Computed values

crystal  space group  functional  min(E_non-FM) − E_FM [meV per magnetic atom]
VCu₂Br₅  I4/m, No. 87  r²SCAN  43